| Formula | Space group | System | Theory | Remark | Result | lab value |
|---|---|---|---|---|---|---|
| Zr2HfN | Immm | on the lattice of Zr2TiN | HISS | - | theoretical band gap 0.00 eV | - |
| MgYSiGe2 | P3m1 | - | HSE | - | energy of formation -0.29 eV/atom | - |
| GaAl3N2P2 | P3m1 | - | HISS+SOC | - | volume 15.1 Å³/atom | - |
| TiF | R-3m | at 6 GPa | HSE06+D3(BJ) | - | volume 11.7 Å³/atom | - |
| Ca3GaO | Pm-3m | - | r²SCAN | - | lattice constant a 4.774 Å; density 3.144 g/cm³; mean distance to the nearest neighbour 2.585 Å; shortest distance from Ga to its first shell of neighbours 3.376 Å; longest distance from Ga to its first shell of neighbours 3.376 Å | - |
| TaMnCrS6 | Cm | - | optB86b-vdW | - | net moment 0.65 μB/atom | - |
| AlB2-type HfB2 | - | +3% uniaxial strain along [11-20] | r²SCAN | - | lattice constant a 3.157 Å; lattice constant c 3.454 Å; density 10.98 g/cm³; mean distance to the nearest neighbour 2.036 Å; shortest distance from B to its first shell of neighbours 1.802 Å; longest distance from B to its first shell of neighbours 1.854 Å | unstrained HfB2 (C32, P6/mmm): density = 11.1 g/cm³ (calculated from X-ray lattice constants); unstrained HfB2 (ZrB2 type, hexagonal, P6/mmm): a = 3.141, c = 3.47 Å (X-ray diffraction) |
| Ba2ScNbO6 | C2/m | on the lattice of Sr2ScNbO6 | GGA-PBEsol | without LO-TO splitting | top optical phonon 862 cm-1 | - |